Calculated properties

Q: What does SCAN+rVV10 give for Cu1 H2 O5 Se1 in P-1?
A: The calculated electronic gap between occupied and empty levels is 1.347 eV.

Q: What does r2SCAN meta-GGA give for a Sb(Se) center in Hf1 Pt1 S2 Se2 in P-3m1 (site fraction 1/8)?
A: The calculated electronic gap between occupied and empty levels is 0.000 eV.

Q: What does HSE06 hybrid DFT give for a neutral Ge-on-P antisite in Ge3P4 in P-43m (28-atom cell)?
A: The calculated electronic gap between occupied and empty levels is 0.000 eV.

Q: What does r2SCAN+rVV10 give for Cd1 O8 Sn7 in Amm2?
A: The calculated electronic gap between occupied and empty levels is 0.103 eV.

Q: What does DSH give for Co1 O2 Rb5 Te1 in P4/mmm?
A: The calculated electronic gap between occupied and empty levels is 1.568 eV and the maximum site-projected spin moment is 2.332 μ_B.

Task: estimate the vdW-DF-C09 result for a N(O) center (site 2 of 3) in Ni3 O8 V2 in Cmce (site fraction 1/16).
Answer: calculated electronic gap between occupied and empty levels 0.000 eV

Q: What does HSE06+D3(BJ) give for a Pd(Sb) center (site 2 of 3) in Sb1 Te1 in P-3m1 (site fraction 1/24) (remark: doubtful: the moment doesn't fit the electron count, so bands are partly filled on this k-mesh)?
A: The calculated electronic gap between occupied and empty levels is 0.000 eV, the total magnetization of the cell is 2.5 μ_B and the maximum site-projected spin moment is 0.648 μ_B.

Q: What does DD-r2SCANH give for a neutral O vacancy (site 3 of 3) in BaV2O6 in C2/m (27-atom cell)?
A: The calculated electronic gap between occupied and empty levels is 2.829 eV, the total magnetization of the cell is 2 μ_B and the maximum site-projected spin moment is 1.241 μ_B.

Task: estimate the GFN1-xTB (tight binding) result for a Ga(Si) center (site 2 of 4) in Ge2 Si1 in Cm (Ga doping level: 4.17%).
Answer: calculated electronic gap between occupied and empty levels 0.000 eV

Q: What does vdW-DF3-opt1 give for Al substituting for Ga (next to 4 Sb) in Ga7P2As2Sb3 in P1 (1 in 14)?
A: The calculated electronic gap between occupied and empty levels is 0.000 eV.

Task: estimate the HSE06 hybrid DFT result for a neutral Zn-on-Ru antisite in Zr3RuZn2 in P-3m1 (36-atom cell).
Answer: calculated electronic gap between occupied and empty levels 0.000 eV

Q: What does GAM give for a Li(Sn) center in Cu2 Se4 Sn1 Zn1 in I-42m (site fraction 1/4) (remark: doubtful: the moment doesn't fit the electron count, so bands are partly filled on this k-mesh)?
A: The calculated electronic gap between occupied and empty levels is 0.000 eV.